{"formula": "Co17Ag20GaGe3", "sg": "P-3", "case": "(0001) surface, slab: large", "xc": "r2SCAN", "E_ads of CH3 (r2SCAN) [eV]": 0.97}